DFT results

[PBE] RuCo5 (space group P2/m), +1% uniaxial strain along [010], other dimensions held: net magnetization = 1.41 μ_B/atom
[r2SCAN] IrCo2Ga3 (space group #123), at 9 GPa: net magnetization = 0.18 μ_B/atom
[PBE] KBaFe4As4 (space group #65): net magnetization = 0.00 μ_B/atom
[PBE] IrCoAl2 (space group #123), +2% uniaxial strain along [110], other dimensions held: net magnetization = 0.07 μ_B/atom
[LDA] ScBi2FeO6 (space group #146) (remark: not the ground state): net magnetization = 0.50 μ_B/atom
[PBE] CoCu (space group #156), +1.5% biaxial strain in the (0001) plane, other dimensions held: net magnetization = 0.80 μ_B/atom
[PBE] VSnSb (space group Fddd): net magnetization = 0.00 μ_B/atom
[r2SCAN] KCr2F7 (space group #65): net magnetization = 0.00 μ_B/atom